Simulation summary

Task: estimate the r2SCAN meta-GGA result for interstitial O in amorphous Ga-Zn oxide (Ga:Zn = 5:1) (charge -2, as an oxide ion, with O bonded to Ga at 1.98 Å, Ga at 2.00 Å, Zn at 2.01 Å) (remark: a learned potential made the glass).
Answer: maximum harmonic wavenumber ν̃_max of the defect atoms, host held fixed 511 cm^-1 and Bader charge of that O -1.32 e

Task: estimate the r2SCAN meta-GGA result for an O atom (neighbours Zn at 1.85 Å (which has 4 O), Ga at 2.07 Å (4 O), In at 2.12 Å (5 O), In at 2.13 Å (6 O); 2.95 Å from the defect) at an O vacancy (charge +1; the missing O was bonded to 3 Ga; nearest metals Ga at 1.8 Å, Ga at 2.1 Å, Ga at 3.0 Å, Zn at 3.1 Å and Ga at 3.5 Å) in amorphous In-Ga-Zn oxide (In:Ga:Zn = 1:4:1) (remark: a learned potential made the glass; this form is never the stable one in HSE06).
Answer: atomic s spin population ρs in the PAW sphere 0.007 electrons and on-site p spin magnetisation within the PAW radius 0.030 electrons

Q: What does rev-vdW-DF2 give for H2O* on Al/Co-terminated CoAl(110) precovered with 6.6 AlCl/nm² (slab area 0.91 × 10⁻¹⁴ cm² per cell) (remark: an adsorbed state may be short-lived)?
A: The shortest O–Co bond length between adsorbate and surface is 2.20 Å and the longest O–H bond in the adsorbed species is 0.99 Å.

Q: What does HSE06-D3(BJ)//r2SCAN+rVV10 give for the reaction O-Zr(NEtMe)3* + H2O + H2O → O-Zr(NEtMe)2(OH)* + HNEtMe + H2O (co-reactant's ligand exchange; following O-H* + Zr(NEtMe)4 → O-Zr(NEtMe)3* + HNEtMe; the grafted Zr is bonded to one O and one OH of the surface) on (101) surface of α-cristobalite SiO2 with 4.9 Q³ silanols per nm² (simulation box cross-sectional area: 1.63 nm2)?
A: The calculated energy gap of the unreacted thin slab including surface states is 4.36 eV, the highest occupied level of the slab relative to the vacuum level before the reaction is -5.38 eV and the slab LUMO energy relative to vacuum before the reaction step is -1.03 eV.

Q: What does r2SCAN+rVV10 give for perovskite (BaTiO3)_8 containing 4 Ba-site Bi and 4 Ti-site Sc (single special quasi-random cell, stress-free bulk, Cc) (remark: not checked against measurements)?
A: The calculated bandgap is 3.47 eV.

Task: estimate the rev-vdW-DF2//r2SCAN+rVV10 result for the reaction MoF6 → MoF5* + F* (dissociative adsorption) on clean tantalum (110) surface (slab model with a 1.23 nm² lateral cell) (remark: not checked against measurements; other bonds change too; the path was followed in a higher electronic state).
Answer: energy of reaction, from isolated reactants to product -3.09 eV

Q: What does r2SCAN meta-GGA give for an In atom (neighbours O at 2.09, 2.10, 2.11, 2.17 and 2.48 Å; H at 1.87 Å; nearest metal Zn at 3.21 Å; 1.87 Å from the defect) at an O vacancy holding two H (charge 0; as two H on metals; the missing O was bonded to 3 In and 1 Zn; nearest metals In at 2.0 Å, In at 2.1 Å, In at 2.4 Å, Zn at 2.7 Å and In at 3.3 Å) in amorphous indium zinc oxide with an atomic In:Zn ratio of 2:1 (remark: not checked against measurements; a learned potential made the glass; with the core hole its sign may differ)?
A: The initial-state indium 1s core-electron binding energy minus its mean value in the film without defects is -0.45 eV and the In 1s binding energy shift in the initial-state approximation, relative to the same atom without the defect is 0.12 eV.

Task: estimate the ωB97X-D3(BJ) result for the transition state of the gas-phase protolysis GeCl4 + CH3CH2OH → GeCl3OCH2CH3 + HCl (singlet path).
Answer: imaginary frequency ν‡ (absolute value) 362 cm^-1 and Hirshfeld partial charge summed over the first reactant's atoms -0.18 e

Q: What does r2SCAN ΔSCF give for an O atom (neighbours Ga at 1.84 Å (which has 5 O), Ga at 1.93 Å (5 O), Ga at 1.94 Å (5 O)) in amorphous Ga2O3 (pristine structure from quench run 5) (remark: not checked against measurements; a learned potential made the glass)?
A: The O 1s XPS binding energy shift vs. the mean over O atoms in the defect-free film is -0.67 eV.

Task: estimate the PBE0-D3(BJ) on r2SCAN+rVV10 geometries result for the reaction Ti-O + HCl → Ti-Cl + H-O of one molecule with one Ti-O bond in a-TiO2 (a single typical 2.03 Å bond between the attacked Ti (bound to 6 O) and the leaving O (bound to 3 Ti, angles to the bond 107° and 118°)) (remark: a learned potential made the glass).
Answer: calculated HOMO–LUMO gap at Γ of the initial molecule-free cell 4.96 eV

Task: estimate the ωB97M-V/SMD//B3LYP-D4 result for aqueous SiF3-Ge(GeH3)3 (before any attack on the bond shown by the dash).
Answer: bond order (Wiberg) of the Si–Ge linkage to the departing fragment 0.94, IAO atomic charge at the Si centre 1.72 e, net atomic charge of the leaving Ge from IAO population analysis -0.24 e, HOMO eigenvalue -9.524 eV and E_LUMO (possibly a diffuse state) 0.900 eV

Task: estimate the DD-PBE0 on HSE06 geometries result for W on Hf's site next to a vacancy of Hf in HfZrO4 (Pc) (polar orthorhombic phase, Hf and Zr in alternate (001) planes, charge -3, spin 1/2, about C1 symmetry, nucleus: Zr with 7 O at 2.04 to 2.27 Å, 3.49 Å from the atom with the most spin) (remark: hardly checked against measurements for such a metal; the isotropic part is numerically unsure by about 3 MHz; the isotropic part lacks core polarization).
Answer: ⁹¹Zr isotropic hyperfine coupling constant -6.06 MHz